First-principles data

We ran r2SCAN meta-GGA on the Mg–Si exchange defect in monoclinic MgSiAsP (#9) (charge: 0) and found that its site-exchange energy for two neighboring atoms is 1.91 eV.